Computed values

Within r²SCAN, Ca7N10 (C2/m) is found to have a site magnetic moment (max.) of 0.29 Bohr magnetons and a magnetisation μ_0M of 0.00 T.